| compound | symmetry | case | method | remark | result |
|---|---|---|---|---|---|
| HfMnPt2 | I4/mmm | - | RPA@PBEsol | doubtful: it includes the strain energy of another functional's geometry | formation energy from the elements -0.86 eV/atom |
| La2AgSi3 | P-6m2 | - | r2SCAN | - | a-axis lattice constant 4.260 Å; c-axis lattice parameter 8.702 Å; density 5.705 g cm⁻³; avg. NN distance rNN 2.727 Å |
| Zr3RhZn3Ge2 | P-62m, No. 189 | - | PBEsol | - | formation energy from the elements -0.68 eV/atom |
| In2AlN3 | P-3m1, No. 164 | -0.8% (0001) biaxial strain | PBEsol | - | theoretical bandgap 1.25 eV |